First-principles data

monoclinic HfO2 (space group P21/c), F on O's site next to Sn on Hf's site, charge -1, on the O site with 3 Hf at 2.04 to 2.14 Å, atom: Sn with 6 O at 2.12 to 2.66 Å and 1 F at 2.38 Å, part of the defect / PBEsol ΔSCF on r2SCAN geometries (remark: such values missed their lab check, which had only other elements) / Sn 3d binding energy minus that of tin substituting for hafnium in charge state 0: -1.74 eV
alpha-quartz SiO<sub>2</sub> (space group P3<sub>2</sub>21), defect pair of the O vacancy and a substitutional Sn impurity at the Si site, charge 0, atom: Sn with 3 O at 1.95 to 1.97 Å and 1 Si at 2.59 Å, part of the defect / r2SCAN ΔSCF (remark: such values missed their lab check, which had only other elements) / Sn 3d binding energy minus that of tin substituting for silicon in charge state 0: -0.68 eV / Sn 3d BE shift due to initial-state effects, relative to the Sn-on-Si defect at q = 0: -0.35 eV / core-hole screening contribution to the Sn 3d binding-energy shift with respect to substitutional Sn_Si with charge 0: -0.33 eV
amorphous SiO2 on rutile SnO2(101), Sn atom (bonded to 6 O at 2.05 to 2.08 Å; 6.5 Å into the rutile SnO2 from the interface) in a stack / r2SCAN ΔSCF on HSE06 geometries (remark: atoms' shifts narrowly missed their lab check; one small model of the interface) / core-level Sn 3d binding-energy shift (relative to the mean line inside the rutile SnO2): 0.00 eV
InGaZnO4 (space group P2/m), Li on Zn's site next to Sn on Ga's site, Ga and Zn ordered in rows, charge 0, atom: Sn with 5 O at 1.97 to 2.08 Å, part of the defect / PBEsol ΔSCF on r2SCAN geometries (remark: such values missed their lab check, which had only other elements) / Sn 3d binding energy minus that of tin substituting for gallium in charge state +1: -0.45 eV